Within DFT (PBE), a (001)-oriented NaCl-type YSb surface (12.2 Å slab) is found to have a D(E) averaged from about 0.2 eV below to about 0.2 eV above E_F of 0.129 states/eV per atom.

Within r2SCAN meta-GGA, a neutral C vacancy in rock-salt TiC [Fm-3m] (32-atom cell) is found to have a D(E) averaged from about 0.4 eV below to about 0.4 eV above E_F of 0.203 states/eV per atom.